{"compound": "aqueous WO₂(OH)-OWO₂OH + H₂SO₄ reaction (W–O cleavage, WO₃ cluster model)", "system": "route starting with metal binding of the new group, in 1 M pre-associated etchant with 3 extra explicit solvent waters", "method": "ωB97M-V/SMD//B3LYP-D4", "remark": "this method missed its lab check; includes the metal's uptake of water; the metal may hold too few waters; forms with a further bridge, which can be much lower, were left out", "electronic energy change from the isolated reactants to the product complex [kJ/mol]": -60.6}
{"compound": "MgO", "space_group": "Fm-3m", "system": "in tension along [100], other stresses relaxed", "method": "r2SCAN", "remark": "this method missed its lab check; in r2SCAN an instability sets in before the peak", "ideal tensile strength σ_ideal at the first Cauchy stress maximum [GPa]": 17.1, "theoretical strength as a fraction of the modulus of elasticity E": 0.062}
{"compound": "non-crystalline In–Ga–Zn oxide with [In]:[Ga]:[Zn] = 5:1:3", "system": "In atom (neighbours O at 2.13, 2.13, 2.17, 2.23, 2.30 and 2.51 Å; nearest metal In at 3.16 Å; 5.2 Å from the defect) at an O vacancy (charge +1; the missing O was bonded to 4 In; nearest metals In at 2.0 Å, In at 2.4 Å, In at 2.6 Å, In at 2.6 Å and Zn at 3.3 Å)", "method": "LAK on r2SCAN geometries", "remark": "a learned potential made the glass; it may ionize in a larger cell", "s contribution to the local spin moment in the PAW sphere [electrons]": 0.004, "atomic p spin population (PAW sphere) [electrons]": 0.001, "l = 2 spin population in the atom's PAW augmentation sphere [electrons]": 0.000}
{"compound": "low-density non-crystalline InGaZnO₄ (mass density 5.24 g/cm³)", "system": "Ga atom (neighbours O at 1.84, 1.86 and 1.96 Å; H at 1.57 Å; nearest metal In at 2.76 Å; 1.57 Å from the defect) at interstitial H (charge -1; as H on metal; nearest metals Ga at 1.6 Å, Ga at 2.5 Å, In at 2.7 Å, Ga at 3.2 Å and Ga at 3.8 Å)", "method": "LAK ΔSCF on r2SCAN geometries", "remark": "not checked against measurements; a learned potential made the glass; usually not the lowest form at this charge; without the cell's charged background, about 0.2 eV higher per unit of positive charge", "ΔE_B(Ga 2p) with respect to the pristine-film Ga average [eV]": -0.11}